Simulation summary

[DFT (PBEsol)] orthorhombic Al3 Zn3 Zr2 in Pmmm, No. 47: density of electronic states g(E) within roughly 0.2 eV on either side of the Fermi level = 0.296 states/eV per atom
[HSE06 hybrid DFT] monoclinic Pt2 S4 Ta1 Te2 in C2/m, No. 12 (remark: doubtful: the run may have ended in a false, metastable or unconverged electronic or spin state): density of electronic states g(E) within roughly 0.2 eV on either side of the Fermi level = 0.289 states/eV per atom
[r2SCAN+SOC] Ta4Ga3Al in Pmm2: density of electronic states g(E) within roughly 0.2 eV on either side of the Fermi level = 0.209 states/eV per atom
[DFT (PBEsol)] tetragonal Co1 Rh1 Ti4 in P4/mmm, No. 123: density of electronic states g(E) within roughly 0.2 eV on either side of the Fermi level = 0.692 states/eV per atom, G_VRH = 78.57 GPa, polycrystalline Young's modulus (Hill) = 204.2 GPa, c11 = 282.2 GPa, c12 = 115.7 GPa, c13 = 122.9 GPa
[LDA (VWN)] cubic Au1 Mo3 in Pm-3n, No. 223: density of electronic states g(E) within roughly 0.2 eV on either side of the Fermi level = 0.769 states/eV per atom
[HSE06 hybrid DFT] Ta3V2CN4 in P3m1: density of electronic states g(E) within roughly 0.2 eV on either side of the Fermi level = 0.219 states/eV per atom
[LDA (VWN)] GeSi2C2 in R3m, on the lattice of SnSi2C2: density of electronic states g(E) within roughly 0.2 eV on either side of the Fermi level = 0.125 states/eV per atom
[N12] orthorhombic Au2 In3 Sb2 in Fmm2, No. 42: density of electronic states g(E) within roughly 0.2 eV on either side of the Fermi level = 0.424 states/eV per atom